Simulation summary

Crystal  Symmetry  System  Method  Result
Ga1 Te1  -  nanosheet  GGA-PBE  E$_{vac}$ − E$_{CBM}$ 3.9 eV
Mo1 S4 V1  No. 187  -  rev-vdW-DF2  volume 17 A^3/atom
Br1 Co2 P1  No. 187  biaxially strained by -1.5% in the (0001) plane  r2SCAN meta-GGA  average Fermi velocity 2.196 10⁵ m/s; energy difference ΔE with respect to the unstrained lattice 5.425 meV atom⁻¹; average in-plane stress (σ$_{xx}$ + σ$_{yy}$)/2 (tensile > 0) -4.032 GPa
Co1 Fe4 Ni1 Pt2  No. 8  -  GGA-PBEsol  smallest first-neighbour distance of cobalt 2.416 Å; maximum distance from Co to its first-shell neighbors 2.603 Å